compound; system; method; remark; ¹⁷O quadrupolar coupling constant C_Q [MHz]; asymmetry η_Q of the quadrupole coupling tensor
low-density amorphous structure of InGaZnO4 at 5.53 grams per cubic centimetre; O atom (bonded to 1 In and 2 Ga at 1.83 to 2.22 Å), sample 1, generated by quenching, no defect introduced; r²SCAN; "such values missed their lab check; a learned potential made the glass"; 4.14; 0.73